GaBNP [P3m1, no. 156], (11-20) slab, 4.8 Å film by r2SCAN+D4 (remark: doubtful: it includes the strain energy of another functional's geometry) => surface energy per unit area 1.40 J/m²
ScCrAs2 [R-3m, no. 166], (11-20) slab, 3.8 Å film by LDA+SOC (remark: doubtful: it includes the strain energy of another functional's geometry) => surface energy per unit area 1.39 J/m²